Simulation summary

* SnGeSi2O8 (space group Pmmm), +0.75% [100]/[001] shear strain: PBE hole eff. mass (directional harmonic avg.) 1.540 m_e, strain energy per atom 0.182 meV atom⁻¹, tangential stress 0.798 GPa